Calculated properties

According to r²SCAN-L, TiTa4Re5 (P4/mmm) has a volume per atom of 16.1 Å^3/atom.

According to r²SCAN, B2Al4N5As (P3m1) has a density of states within about 0.4 eV of the Fermi energy of 0.073 states/eV per atom.

At the SCAN+rVV10 level, monoclinic Br6 Hg1 Mn1 (C2/m) shows a highest spin magnetic moment among all atomic sites of 3.183 μ_B.

According to rMS-RPBEl, orthorhombic Al5 Si1 Sr4 (Amm2) (remark: doubtful: it includes the strain energy of another functional's geometry) has an E<sub>form</sub> of -0.25 eV atom⁻¹.